Simulation summary

According to r²SCAN+rVV10, Nd2Sb [#139] has a bare plasma frequency ω_pl of 2.97 eV, a r.m.s. Fermi speed of 3.47 ×10⁵ m/s, a figure of merit ρ_0λ of 22.1 ×10⁻¹⁶ Ω m², a minimum plasma energy ħω_p of 2.03 eV, a maximum Drude plasma frequency of 3.34 eV and a product of bulk resistivity and mean free path (ρ_0λ) along the optimal axis of 18.4 ×10⁻¹⁶ Ω m². At the DFT-r2SCAN level, Sr2MgIn [#63] shows a bare plasma frequency ω_pl of 2.49 eV, a r.m.s. Fermi speed of 3.97 ×10⁵ m/s, a figure of merit ρ_0λ of 34.2 ×10⁻¹⁶ Ω m², a minimum plasma energy ħω_p of 2.33 eV, a maximum Drude plasma frequency of 2.76 eV and a product of bulk resistivity and mean free path (ρ_0λ) along the optimal axis of 29.0 ×10⁻¹⁶ Ω m².